crystal; system; functional; remark; activation energy from the adsorbed state [eV]; saddle-point energy relative to the separated-reactant asymptote [eV]; reverse barrier height [eV]
α-cristobalite SiO2(101) with 4.9 NH2 per nm²; etch step (*O)3Si(OH) + H2O(g) → (*O)2Si(OH)2 + *OH (H2O breaking the Si-O back bond), 1.63 nm² cell; HSE06-D3(BJ)//r2SCAN+rVV10 with a ωB97M-V cluster correction; "r2SCAN+rVV10 missed its lab check on barriers; a higher saddle may lie on the way; the surface is metastable, as it has a lower form"; 1.85; 1.33; 1.34